Task: estimate the TASK on r2SCAN+rVV10 geometries result for a shorted capacitor of polar (Pca21) Hf0.5Zr0.5O2 (001) on Ti-ended TiN(111) and under Pd(111) (8 cation planes thick, ordered alloy, rock-salt TiN and fcc Pd strained to fit the film, abrupt single-domain model, polarization counted from cubic fluorite) (remark: not checked against measurements; the top electrode is strained by up to 5.4%).
Answer: up-minus-down polarization difference in n-type SBH, averaged over both electrodes 1.16 eV

Q: What does r2SCAN give for RuO$_{2}$ (space group P4$_{2}$/mnm) (rutile type, tensile loading in the [001] direction, transverse and shear stresses relaxed)?
A: The ΔV/V$_{0}$ at 1% tensile strain is 0.3 %, the ΔV/V$_{0}$ at 2.5% tensile strain is 0.8 %, the ΔV/V$_{0}$ at 5% tensile strain is 1.8 %, the ΔV/V$_{0}$ at 7.5% tensile strain is 3.0 %, the ΔV/V$_{0}$ at 10% tensile strain is 4.3 % and the ΔV/V$_{0}$ at 12.5% tensile strain is 5.6 %.

Task: estimate the optB86b-vdW on r2SCAN geometries result for vacancy-mediated Sb diffusion in TiC (space group Fm$\bar{3}$m) (C sublattice, paired with V_C, rich limits at the elemental references or the onset of spontaneous vacancy formation, other compounds not considered) (remark: the same calculation in r2SCAN missed its lab check; diffusion in real samples may be far faster).
Answer: Ti-rich activation energy for diffusion via equilibrium vacancies 2.80 eV and C-rich activation energy for diffusion via equilibrium vacancies 3.66 eV

Task: estimate the r2SCAN on HSE06 geometries result for the Si$_{\mathrm{Hf}}$-V$_{\mathrm{Hf}}$ associate in zircon-type HfSiO$_{4}$ (charge 0, spin 1, about C1 symmetry, nucleus: Hf with 8 O at 1.99 to 2.37 Å, 2.37 Å from the atom with the most spin).
Answer: net spin within the atom's Voronoi cell -0.009 electrons

Task: estimate the rev-vdW-DF2 result for Ir(acac)(CO)2 adsorbed on Ir(211) precovered with 7.7 NH per nm² (1.82 nm² cell, acac: acetylacetonate) (remark: it may split as it lands).
Answer: Bader net charge Q$_{ads}$ -0.83 e, adsorbate-induced work function change 0.13 eV and largest harmonic frequency of the adsorbed species 3055 cm-1

Task: estimate the PBEsol on HSE06 geometries result for Ni$_{\mathrm{Si}}$ in sinoite (Si$_{2}$N$_{2}$O) (charge -2, spin 1, about C1 symmetry, nucleus: O with 1 Si at 1.57 Å and 1 Ni at 1.88 Å, 1.88 Å from the atom with the most spin).
Answer: ¹⁷O A$_{iso}$ -16.7 MHz, A$_{dip}$(¹⁷O) (A∥ = A$_{iso}$ + 2A_dip) -3.46 MHz, ¹⁷O C$_{Q}$ -2.46 MHz and net spin within the atom's Voronoi cell 0.080 electrons

Task: estimate the r2SCAN+rVV10 result for XeF$_{2}$ adsorbed on bare hexagonal La$_{2}$O$_{3}$(0001) (not dissociated, surface concentration 0.83E14 cm-2) (remark: not checked against measurements; at best metastable, as a reacted form is lower in r2SCAN+rVV10).
Answer: binding energy to the surface (negative if bound) -0.57 eV

Task: estimate the r2SCAN on HSE06 geometries result for W on C's site in C (space group Fd-3m) (charge +1, spin 1/2, about D2d symmetry, nucleus: C with 4 C at 1.52 to 1.55 Å, 3.94 Å from the atom with the most spin, mean of 8 alike) (remark: in a test radical the isotropic part was over 25% off the all-electron value).
Answer: ¹³C Fermi contact term a 2.37 MHz and b(¹³C) (where A∥ = a + 2b) 0.59 MHz

Q: What does LC-ωPBE-D3(BJ)/SMD//B3LYP-D4 give for the aqueous cleavage of the Si-O bond of Si(OH)F2-OH by H2F3⁻ (3 further explicit waters, etchant at 1 mol/L, associative path) (remark: this method missed its lab check)?
A: The relative Gibbs energy of the pre-reactive complex (25 °C, separated reactants as zero) is 11.1 kJ mol⁻¹, the ΔG at 25 °C from the separated reactants to the first transition state (Si–F bond formation with hydrogen transfer) is 33.1 kJ mol⁻¹, the G$_{rel}$ of the 1st intermediate (adduct, T = 25 °C, referenced to separated reactants) is -3.0 kJ mol⁻¹, the relative Gibbs energy of TS2 (hydrogen transfer, 25 °C, separated reactants as zero) is 13.4 kJ mol⁻¹, the relative free energy at 25 °C of the adduct formed as the second intermediate, with the sum of the isolated reactants set to zero is 4.6 kJ mol⁻¹ and the Gibbs free energy of TS3 (Si-O bond cleavage) relative to the separated reactants at 25 °C is 29.8 kJ mol⁻¹.

Q: What does ωB97M-V/SMD//B3LYP-D4 give for the earliest intermediate in the water-only aqueous cleavage of the Si-N linkage of the silicon nitride cluster model SiF$_{3}$-N(SiH$_{3}$)$_{2}$ (1 further explicit water, in pure water, associative path; at this point: adduct)?
A: The Si-N WBO (bond to leaving group) is 0.75, the net atomic charge of the silicon centre from intrinsic atomic orbitals is 1.99 e, the net atomic charge of the leaving N from IAO population analysis is -1.33 e and the new-bond Si–O Wiberg index is 0.53.

Task: estimate the r2SCAN-D4/SMD//B3LYP-D4 result for the aqueous cleavage of the Si-N bond of Si(NH2)2(OH)-N(SiH3)2 (a cluster model of silicon nitride) by HF2⁻ with NH4⁺ (3 further explicit waters, etchant at 1 mol/L, its parts already together, associative path) (remark: this method missed its lab check).
Answer: ΔG(separated reactants → product complex) at 25 °C -62.8 kJ mol⁻¹

Task: estimate the r2SCAN result for a Ga atom (neighbours O at 1.82, 1.85, 1.96 and 1.97 Å; nearest metal Ga at 3.14 Å; 3.32 Å from the defect) at an O vacancy (charge +2; the missing O was bonded to 3 Ga; nearest metals Ga at 1.6 Å, Ga at 2.5 Å, Ga at 2.7 Å, Ga at 3.2 Å and Ga at 3.3 Å) in amorphous Ga2O3 (remark: not checked against measurements; a learned potential made the glass; without the cell's charged background, about 0.2 eV higher per unit of positive charge; with the core hole its sign may differ).
Answer: Ga 1s binding energy shift in the initial-state approximation, relative to the Ga mean in the pristine film 0.61 eV and Ga 1s BE shift (initial state only, same atom, defective minus pristine) 0.70 eV

Q: What does r2SCAN give for a suspended (112)-oriented film, 2.35 nm in thickness, of Al$_{3}$Hf (space group I4/mmm) (TiAl3-type structure, 10 atomic layers, 300 K, conduction along [11$\bar{1}$]) (remark: not checked against measurements)?
A: The ballistic conductance per unit width at E − E$_{F}$ = -0.2 eV is 10.9 G₀/nm, the ballistic conductance per unit width at E − E$_{F}$ = -0.1 eV is 10.7 G₀/nm, the ballistic conductance per unit width at E − E$_{F}$ = +0.1 eV is 10.0 G₀/nm and the ballistic conductance per unit width at E − E$_{F}$ = +0.2 eV is 9.39 G₀/nm.

Q: What does LDA on PBEsol geometries give for randomly distributed substitutional Mg on Al sites in NiAl (space group Pm$\bar{3}$m) (6.1 defects per 100 lattice sites, i.e. 12% of the Al sublattice)?
A: The DOS at E$_{F}$ is 0.43 states/(eV atom).

Q: What does r2SCAN give for the Se$_{\mathrm{As}}$-H$_{\mathrm{i}}$ associate in cubic GaAs (total magnetic moment 0 μB for q = +2 and 1 μB for q = +1, metastable configuration at q = +1) (remark: one charge is never the lowest (negative U); the pair isn't bound at some charges; from an extrapolated curve; such values missed their lab check)?
A: The ΔE$_{rel}$ at q = +1, initial geometry q = +2 is 0.26 eV and the Huang–Rhys factor in charge state +1, starting from the geometry of charge state +2 is 16.

Task: estimate the RPBE//r2SCAN+rVV10 result for the reaction WF6 → WF5* + F* (dissociative adsorption) on TiN(100) surface without adsorbates (1.16 nm² simulation cell) (remark: not checked against measurements; its electronic state is in doubt; the path was followed in a higher electronic state).
Answer: energy change on going from the separated reactants to the product -2.70 eV

Q: What does rev-vdW-DF2 give for SiH3SiH2SiH2 adsorbed on Ni/Si-terminated NiSi(111) precovered with 1.7 CH2CHCH2 per nm² (1.16 nm² cell) (remark: this method missed its lab check on clean surfaces)?
A: The formation energy relative to SiH$_{4}$(g) and H$_{2}$(g) is -1.10 eV and the adsorption energy difference from the bare surface (positive if weaker) is -0.04 eV.

Task: estimate the rev-vdW-DF2 result for the band of the O-H stretch of hydrogen-bonded OH bonded to Si (the higher in wavenumber of 2 such; one mode per cell) at the reacting site after the step Sn-O-H* + HfCl4 → Sn-O-HfCl3* + HCl (earlier: SnCl4 binds at O-H and loses Cl as HCl, then H2O replaces the grafted group's Cl with OH, releasing HCl (three times)) on α-cristobalite SiO$_{2}$(101) slab bearing 4.9 single silanols (≡Si-OH) per square nanometer of surface (slab model with a cell area of 1.6 nm²) (remark: not checked against measurements; the product may have lower forms).
Answer: per-cell infrared absorption intensity for light polarized normal to the surface 88 km/mol

Task: estimate the RPBE result for Zn diffusion along the coincidence interface of Cu(111) with β-Si3N4(0001) (matched at 9:1 surface cells, rotated by 0°, Si3N4 strained by -0.3% and -0.3%) (remark: the same calculation in r2SCAN missed its lab check; an idealized interface).
Answer: E$_{seg}$ relative to the most stable bulk Cu site (negative = bound) -0.11 eV

Q: What does rev-vdW-DF2 give for the reaction Mo(cyclo[CCHCHCHCH])(Cp)* → Mo(Cp)* + cyclo[CCHCHCHCH]* on Mo(111) (remark: this method puts whole depositions too far uphill; an adsorbate's ring lies on the surface, and has nearly left its metal)?
A: The ΔE$_{r}$ (each adsorbed species calculated separately) is -0.33 eV.

Task: estimate the r2SCAN ΔSCF on r2SCAN+rVV10 geometries result for a C atom (bonded to 3 H and C) of intact adsorbed acetic acid on hydroxylated α-Al2O3(0001), with 5.1 terminal OH and 5.1 bridging OH per nm² (coverage 0.73 per nm²) (remark: a bond of the surface opens).
Answer: C 1s binding energy (referenced to the vacuum level of the adsorbate-free surface, calibrated to one measured line) 291.73 eV

Q: What does binary-encounter-Bethe (BEB) theory on G0W0 levels//ωB97X-D3(BJ) give for gaseous BiPh (name: phenylbismuth) (remark: this method missed its lab check)?
A: The maximum total electron-impact ionization cross section is 19.5 Å².

Task: estimate the PBEsol on HSE06 geometries result for the Ca$_{\mathrm{Ga}}$-Mn$_{\mathrm{Ga}}$ associate in wurtzite GaN (charge 0, spin 3/2, about Cs symmetry, nucleus: Ga with 4 N at 1.92 to 1.97 Å, 3.23 Å from the atom with the most spin, mean of 2 alike).
Answer: net spin within the atom's Voronoi cell 0.016 electrons

Task: estimate the HSE06-D3(BJ)//r2SCAN+rVV10 result for the reaction H2O(g) → OH* + H* (dissociative adsorption; OH goes to the In atom and H to the As atom) at two bonded surface atoms (bare In and bare As) on clean (110) surface of InAs (1.57 nm² simulation cell) (remark: not checked against measurements).
Answer: adsorption energy before reaction (negative if bound) -0.82 eV and energy change on going from the separated reactants to the product 0.30 eV

Task: estimate the r2SCAN with half a core hole result for an O atom (neighbours In at 2.08 Å (which has 5 O), In at 2.12 Å (5 O), In at 2.24 Å (6 O), In at 2.27 Å (6 O); 3.43 Å from the defect) at an O vacancy (charge +2; the missing O was bonded to 4 In; nearest metals In at 2.3 Å, In at 2.5 Å, In at 2.6 Å, In at 2.7 Å and Zn at 3.2 Å) in amorphous In-Zn oxide (In:Zn = 5:1) (1 eV broadening, energy scale calibrated to ZnO's measured peak) (remark: not checked against measurements; a learned potential made the glass).
Answer: O K-edge absorption cross section at the 1st of 3 peaks 1.12 Mb, O K-edge absorption cross section at the 2nd of 3 peaks 0.88 Mb and photoabsorption cross-section σ at the 3rd of 3 O K-edge peaks 0.69 Mb

Q: What does r2SCAN+rVV10 + harmonic transition-state theory on rescaled r2SCAN geometries and vibrations give for diffusion of interstitial F in CoSi$_{2}$ (space group Fm$\bar{3}$m) (remark: not checked against measurements; reaching this path from the most stable site may cost more)?
A: The base-10 logarithm of the diffusivity D (m²/s) at 100 °C is -29.7, the base-10 logarithm of the diffusivity D (m²/s) at 400 °C is -19.8, the base-10 logarithm of the diffusivity D (m²/s) at 800 °C is -15.2, the activation energy for diffusion from the Arrhenius slope at 400 °C is 1.64 eV and the log₁₀ of the diffusivity prefactor in m²/s at 400 °C is -7.5.

Q: What does rev-vdW-DF2 give for solid Al2(CH2SiMe3)4(dmae)2 (CH2SiMe3 has SMILES C[Si](C)(C)[CH2-]) (C2/c molecular solid, 2 f.u. in each primitive cell, hypothetical packing borrowed from the analogous indium compound)?
A: The mean distance between bonded aluminum and oxygen atoms is 1.911 angstrom, the mean distance between bonded aluminum and carbon atoms is 2.003 angstrom, the mean distance between bonded aluminum and nitrogen atoms is 2.372 angstrom, the shortest intermolecular hydrogen–hydrogen contact distance is 2.15 angstrom, the shortest intermolecular d(C···H) is 2.80 angstrom and the shortest intermolecular carbon–carbon contact distance is 3.70 angstrom.

Q: What does r2SCAN give for Ti$_{\mathrm{Al}}$ in normal spinel MgAl$_{2}$O$_{4}$ (remark: the spin is unsure)?
A: The number of unpaired electrons in the +1 charge state is 0.0, the number of unpaired electrons in the 0 charge state is 1, the number of unpaired electrons in the -1 charge state is 2, the local magnetic moment on the Ti atom in charge state 0, within its PAW sphere is 0.89 μB and the local magnetic moment on the Ti atom in charge state -1, within its PAW sphere is 1.62 μB.

Task: estimate the rev-vdW-DF2 result for Ti(CH3CH(CH3)O)4 adsorbed on Si-terminated C54-TiSi2(111) precovered with 7.7 Cl per nm² (periodic surface cell of 1.82 square nanometres) (remark: this method missed its lab check on clean surfaces; the surface itself rearranges; an adsorbed state may be short-lived; may include a further rebuilding of the surface; the clean surface was searched harder than the layer; it binds differently on the clean surface).
Answer: adsorption energy difference from the bare surface (positive if weaker) 1.14 eV

Task: estimate the HSE06 result for the Ca$_{\mathrm{Y}}$-Hf$_{\mathrm{Y}}$ associate in C-type Y$_{2}$O$_{3}$ (minimum-energy configuration at every charge state) (remark: not checked against measurements).
Answer: V$_{rel}$ (q = 0) -5.7 Å³, minimum dE_f/dε over defect orientations for biaxial tensile strain in the (001) plane, charge state 0 49 meV/%, (dE_f/dε_∥)_max over orientations, (001) biaxial strain, tension positive, q = 0 62 meV/%, strain derivative of the defect formation energy for uniaxial stress along [110] (tensile strain positive), charge state 0, minimum over defect orientations 2 meV/% and rate of change of the formation energy with uniaxial-stress tensile strain along [110], q = 0, highest value over orientations 39 meV/%

Task: estimate the ωB97M-V with measured sublimation enthalpies and rev-vdW-DF2's formation energy of the solid result for the net deposition reaction MoI$_{4}$ (g) + 2 Si$_{2}$H$_{6}$ (g) -> MoSi$_{2}$ (s) + 2 SiI$_{2}$ (g) + 6 H$_{2}$ (g) (remark: this method missed its lab check).
Answer: change in enthalpy on reaction, ΔH, at 298 K -2.15 eV

Task: estimate the PBEsol on r2SCAN+rVV10 geometries result for free-standing HfO$_{2}$(111) (rhombohedral R3 parent phase, thickness of 5 cation layers) (indexed on a 5.1 × 5.1 × 5.1 Å cell, with 2 × (O replaced by NH) on each face per 44 Å² cell, faces named by its polarization as cut) (remark: not checked against measurements; the film left that phase as it relaxed, and what it became depends on the search).
Answer: area-normalized excess energy ΔE/2A (average of both faces, relative to the crystal and free NH$_{3}$ and H$_{2}$O at 0 K) 1.639 J/m^2 and E − E$_{ref}$ (ref.: bulk monoclinic P21/c with isolated NH$_{3}$ and H$_{2}$O at 0 K) 643.2 meV per cation